According to r2SCAN+rVV10, the (110) surface of Ca2Au3In5 (Cmc21) has a work function of 3.59 eV.
According to r2SCAN, a (20-21)-oriented surface of chromium monoarsenide (CrAs) (P63/mmc, hexagonal) has a work function of 4.78 eV.
At the r2SCAN level, a (112)-oriented surface of UNi2Si2 (I4/mmm, tetragonal) shows a work function of 4.16 eV.
According to r2SCAN+rVV10, a (111)-oriented surface of Tm2Hg (Pnma, orthorhombic) has a work function of 3.08 eV.
According to r2SCAN, a (10-13)-oriented surface of GdZrB4 (P6/mmm, hexagonal) has a work function of 3.46 eV.
At the r2SCAN level, a (110)-oriented surface of ZrWMo (Imma, orthorhombic) shows a work function of 3.83 eV.
At the r2SCAN level, a (010)-oriented surface of Li2Cd5O5 (Amm2, orthorhombic) shows a work function of 3.92 eV.
At the r2SCAN level, a (112)-oriented surface of TiIrGe (Pnma, orthorhombic) shows a work function of 4.64 eV.
At the r2SCAN level, the (116) surface of SrNi2Sb2 (I4/mmm) (no spin) shows a work function of 3.78 eV.
At the r2SCAN level, the (11-20) surface of Nb2RuAl3 (P63/mmc) shows a work function of 4.22 eV.
According to r2SCAN, a (10-11)-oriented surface of Ni2HfSb (P63/mmc, hexagonal) (spin-paired calculation) has a work function of 4.04 eV.
According to r2SCAN, a (100)-oriented surface of ThCo2Ni3 (Cmmm, orthorhombic) has a work function of 3.77 eV.
At the r2SCAN level, a (101)-oriented surface of Y3Co2Ge7 (Cmmm, orthorhombic) (spin-paired calculation) shows a work function of 4.04 eV.
At the r2SCAN level, a (10-14)-oriented surface of ScInTe2 (R-3m, rhombohedral) shows a work function of 3.58 eV.
At the r2SCAN level, a (211)-oriented surface of SrPd4P2 (P42/mnm, tetragonal) shows a work function of 3.90 eV.
At the r2SCAN level, the (112) surface of CaAuIn2 (Cmcm) shows a work function of 3.84 eV.
At the r2SCAN+rVV10 level, a (01-15)-oriented surface of Pr2Th3 (R-3m, rhombohedral) shows a work function of 3.45 eV.
At the r2SCAN level, a (001)-oriented surface of Ti2Pt (I4/mmm, tetragonal) shows a work function of 4.48 eV.
At the r2SCAN level, the (031) surface of Co4Ir5 (Immm) shows a work function of 4.85 eV.
According to r2SCAN, a (0001)-oriented surface of V5Si3N (P63/mcm, hexagonal) has a work function of 3.73 eV.
According to r2SCAN, the (130) surface of beta-WB (Cmcm) has a work function of 4.81 eV.
According to r2SCAN, a (111)-oriented surface of ZrW7 (P4/mmm, tetragonal) has a work function of 4.25 eV.
At the r2SCAN+rVV10 level, a (114)-oriented surface of BaCdBi2 (I4/mmm, tetragonal) shows a work function of 3.53 eV.
At the r2SCAN level, a (11-2)-oriented surface of PaHfCo2 (P21/m, monoclinic) (spin-paired calculation) shows a work function of 3.69 eV.